epsilon-NbN (space group P63/mmc), started as P63/mmc (form 1)
functional: MACE-MPA-0 (machine-learned potential)
energy of formation: -1.0 eV per atom
experimental value: NbN (phase not stated): formation enthalpy = -56.2 kcal/mol (298 K)

RbCdSb (space group P4/nmm)
functional: DFT (LDA)
remark: without LO-TO splitting
top optical phonon: 151 cm⁻¹

ordered W$_{0.5}$Mo$_{0.5}$Se$_{0.5}$Te$_{1.5}$ (space group P3m1), -0.75% biaxial strain parallel to (0001)
functional: rev-vdW-DF2
remark: without LO-TO splitting
top optical phonon: 310 cm⁻¹

wurtzite AlN (space group P63mc), -1.6% uniaxial strain along [0001]
functional: PET-OMat-S (machine-learned potential)
energy relative to the unstrained cell: 2.826 meV/atom
uniaxial stress, positive in tension: -5.066 GPa

AuIn (space group P4/mmm)
functional: DFT-PBEsol
density of states within about 0.2 eV of the Fermi level: 0.418 states/eV per atom

ordered Hf$_{0.5}$Zr$_{0.5}$Se$_2$, two-dimensional structure
functional: HSE06@PBE
calculated band gap: 1.2 eV

ordered Cd$_{0.5}$Hg$_{0.5}$Te (space group Cm), ordered, space group Cm, 56% unlike pairs
functional: DFT-PBEsol
volume: 34 Å³ per atom

CoCu (space group P$\bar{6}$m2)
functional: DFT-PBEsol
lattice constant a: 2.456 Å
lattice constant c: 4.172 Å
density: 9.332 g/cm³
mean distance to the nearest neighbour: 2.456 Å

Hf$_2$CN (space group R$\bar{3}$m), -0.5% biaxial strain parallel to (0001)
functional: DFT-PBEsol
density of states within about 0.2 eV of the Fermi level: 0.219 states/eV per atom
mean Fermi velocity: 9.111 10⁵ m/s
energy relative to the unstrained cell: 1.049 meV/atom
mean in-plane stress, positive in tension: -2.853 GPa

Y$_2$BiO$_2$ (space group I4/mmm), -0.75% biaxial strain parallel to (001)
functional: DFT-PBE
volume: 20 Å³ per atom

IrCuAl (space group F$\bar{4}$3m)
functional: MS2
energy of formation: 0.1 eV per atom

ScGe2SbSe5, sheet, -1.5% biaxial strain in its plane
functional: DFT-PBEsol
mean distance to the nearest neighbour: 2.716 Å
height between the outermost atoms: 13.16 Å
shortest distance from Se to its first shell of neighbours: 2.592 Å
longest distance from Se to its first shell of neighbours: 2.967 Å

SnMoTeO$_8$ (space group P3m1)
functional: DFT-r2SCAN
remark: doubtful
hole mass (harmonic mean over directions): 3.295 m_e

InAlO$_3$ (space group C2/m)
functional: DFT-PBEsol
mean electron mass: 0.25 electron masses

HfNbSiO$_6$ (space group Imm2)
functional: MACE-MPA-0 (machine-learned potential)
lowest optical phonon at the zone centre (negative if imaginary): -270.5 cm⁻¹

Al2PSb (space group R3m), at 2 GPa
functional: MACE-MPA-0 (machine-learned potential)
volume: 24 Å³ per atom